DFT results

NiBi2(1 1 0) [Pa-3], d_slab = 6.9 Å
functional: r2SCAN+rVV10
workfunction: 4.15 eV